DFT results

1. tetragonal CsAlTe2 in I-42d, (211)-oriented surface: r2SCAN+rVV10 surface energy 0.39 J/m²
2. tetragonal Tl4TiO4 in I-4, (101)-oriented surface: r2SCAN+rVV10 surface energy 0.35 J/m²
3. monoclinic Hf22TaNbO24N16 in Pm, (10-1)-oriented surface: r²SCAN (remark: may be polar) surface energy 1.33 J/m²
4. rhombohedral Pb13TcS14 in R-3, (2-1-13)-oriented surface: r2SCAN+rVV10 surface energy 0.40 J/m²
5. tetragonal Ag4Mg14InSbTe20 in I-4, (101)-oriented surface: r2SCAN+rVV10 (remark: may be polar) surface energy 0.49 J/m²
6. trigonal LuAg4Sc3S8 in P3m1, (10-10)-oriented surface: r²SCAN surface energy 0.60 J/m²
7. tetragonal CoIn3 in P42/mnm, (001)-oriented surface, ISPIN = 1: r2SCAN+rVV10 surface energy 1.09 J/m²
8. LiNbO3-type PbZnO3 in R3c, (10-17)-oriented surface: r²SCAN (remark: may be polar) surface energy 1.26 J/m²